* amorphous SiO2 surface bearing 4.1 OH groups per nm², isopropoxodimethylaluminium adsorbed on a full inhibitor layer of (dimethylamino)trimethylsilane (bound by SiMe3(NMe2) + H* → SiC3H9* + C2H7N; 2.8 per nm²), 1.45 nm² cell, gas at 10 Pa: transition-state theory on r2SCAN+rVV10 (remark: not checked against measurements; one patch of a glass that a learned potential made; the slab has a lower form; with estimated vibrations) log10 of the equilibrium site occupancy (fraction of sites) by the intact molecule at 250 °C, neglecting reactions -7.9